According to rSCAN, RbCdSb in P4/nmm (+2.4% equibiaxial strain in (001)) (remark: doubtful) has an energy relative to the unstrained structure of 5.304 meV/atom. At the PET-OMat-S (machine-learned potential) level, Sc$_{3}$Al$_{2}$N$_{5}$ in R$\bar{3}$m (-4.5% equibiaxial strain in (0001)) shows an energy relative to the unstrained structure of 73.88 meV/atom and an average in-plane normal stress (+ tensile, − compressive) of -27.73 GPa. At the PET-MAD-S 1.6+D3(BJ) (machine-learned potential) level, RuO$_{4}$ in C2/c (+0.75% equibiaxial strain in (100)) shows an energy relative to the unstrained structure of 0.107 meV/atom and an average in-plane normal stress (+ tensile, − compressive) of 0.149 GPa. According to MACE-MPA-0 (machine-learned potential), Ge$_{3}$N$_{4}$ in I$\bar{4}$3d (-2.25% equibiaxial strain in (110)) has an energy relative to the unstrained structure of 13.86 meV/atom and an average in-plane normal stress (+ tensile, − compressive) of -8.600 GPa. According to r2SCAN, cubic K$_{2}$SnBr$_{6}$ in Fm$\bar{3}$m (-1.6% equibiaxial strain in (001)) has an energy relative to the unstrained structure of 1.285 meV/atom and an average in-plane normal stress (+ tensile, − compressive) of -0.371 GPa. According to SevenNet-0 (machine-learned potential), SnPbHf$_{2}$O$_{6}$ in Amm2 (under biaxial strain of +2% in the (010) plane, other dimensions fixed) has an energy relative to the unstrained structure of 9.991 meV/atom and an average in-plane normal stress (+ tensile, − compressive) of 5.198 GPa. According to MACE-MPA-0 (machine-learned potential), CuAl2-type AgIn$_{2}$ (+3.6% equibiaxial strain in (100)) has an energy relative to the unstrained structure of 7.896 meV/atom and an average in-plane normal stress (+ tensile, − compressive) of 1.402 GPa. At the GFN1-xTB (tight binding) level, Cu in Fm-3m (+3% uniaxial strain along [111], other dimensions held) shows an energy relative to the unstrained structure of 3.694 meV/atom and a σ$_{uniaxial}$ (tensile > 0) of 2.579 GPa. At the PET-OMAD-S (machine-learned potential) level, VTa2NbC4 in Pmm2 (-2.25% uniaxial strain along [100], other dimensions held) shows an energy relative to the unstrained structure of 8.440 meV/atom and a σ$_{uniaxial}$ (tensile > 0) of -11.80 GPa. According to CHGNet 0.3.0 (machine-learned potential), PdNi in R$\bar{3}$m (-0.75% equibiaxial strain in (0001)) has an energy relative to the unstrained structure of 1.444 meV/atom and an average in-plane normal stress (+ tensile, − compressive) of -2.271 GPa. At the EAM (force field) level, CoPd$_{2}$Au$_{2}$Cu in Pm (under biaxial strain of +2% in the (001) plane, other dimensions fixed) shows an energy relative to the unstrained structure of 13.16 meV/atom and an average in-plane normal stress (+ tensile, − compressive) of 6.872 GPa. At the GFN1-xTB (tight binding) level, Sn3Ge5 in P3m1 (+1% biaxial strain in the (0001) plane, other dimensions held) shows an energy relative to the unstrained structure of 2.440 meV/atom and an average in-plane normal stress (+ tensile, − compressive) of 1.384 GPa. According to PBE+D3(BJ), HfPtSe$_{4}$ in P2/m (-3% equibiaxial strain in (100)) has an energy relative to the unstrained structure of 15.05 meV/atom and an average in-plane normal stress (+ tensile, − compressive) of -3.511 GPa. At the MACE-MPA-0 (machine-learned potential) level, GaAs (sheared by +2.25% between the [110] and [001] axes) shows an energy relative to the unstrained structure of 1.710 meV/atom and a shear stress component of 1.030 GPa. According to PET-MAD-S 1.6 (machine-learned potential), 14H-SiC (uniaxial strain ε = -1.6% along [11$\bar{2}$0]) has an energy relative to the unstrained structure of 3.670 meV/atom and a σ$_{uniaxial}$ (tensile > 0) of -7.118 GPa. According to r2SCAN, anatase HfO$_{2}$ (+0.5% equibiaxial strain in (001)) has an energy relative to the unstrained structure of 0.605 meV/atom and an average in-plane normal stress (+ tensile, − compressive) of 1.534 GPa. According to PET-OMat-S (machine-learned potential), Sb$_{3}$O$_{7}$F in Cmmm (+2% equibiaxial strain in (010)) has an energy relative to the unstrained structure of 12.84 meV/atom and an average in-plane normal stress (+ tensile, − compressive) of 7.871 GPa. According to PBE, Sr$_{3}$Ti$_{2}$HfO$_{9}$ in P4/mmm (+1.5% equibiaxial strain in (001)) has an energy relative to the unstrained structure of 5.944 meV/atom and an average in-plane normal stress (+ tensile, − compressive) of 5.016 GPa. At the WC level, MgZnSe$_{2}$ in P4/mmm (sheared by +2.25% between the [110] and [001] axes) shows an energy relative to the unstrained structure of 1.238 meV/atom and a shear stress component of 0.895 GPa. According to PET-OMat-S (machine-learned potential), LiCo$_{2}$S$_{2}$O$_{2}$ in Cm (under biaxial strain of +2.4% in the (001) plane, other dimensions fixed) has an energy relative to the unstrained structure of 8.451 meV/atom and an average in-plane normal stress (+ tensile, − compressive) of 4.170 GPa. According to PET-OMAD-S (machine-learned potential), HfNbO₄ in Pmmn ((001) biaxial strain, ε∥ = +1.5%, ε⊥ = 0) has an energy relative to the unstrained structure of 8.772 meV/atom and an average in-plane normal stress (+ tensile, − compressive) of 8.626 GPa. At the PBEsol level, Ca$_{2}$Sc$_{2}$CAs$_{2}$ in P$\bar{6}$m2 (under uniaxial strain of +3.6% in the [0001] direction, other dimensions fixed) shows an energy relative to the unstrained structure of 9.823 meV/atom and a σ$_{uniaxial}$ (tensile > 0) of 3.963 GPa. At the MACE-MPA-0 (machine-learned potential) level, MgHgSeTe in R3m (under uniaxial strain of -4.5% in the [1$\bar{1}$00] direction, other dimensions fixed) shows an energy relative to the unstrained structure of 12.74 meV/atom and a σ$_{uniaxial}$ (tensile > 0) of -2.831 GPa. According to LDA, C in R-3m (+0.8% biaxial strain in the (0001) plane) has an energy relative to the unstrained structure of 4.366 meV/atom and an average in-plane normal stress (+ tensile, − compressive) of 9.668 GPa.